Calculated properties

## orthorhombic LaTaN2O [#42], N-site As (6-fold site), 1 in 16
PET-OMAD-S (machine-learned potential) results
ΔE_sub: 2.02 eV